Formula & Space group & Method & Density of states within about 0.4 eV of the Fermi level [states/eV per atom] \\
\hline
V5Sb4 & I4/m & WC & 0.756 \\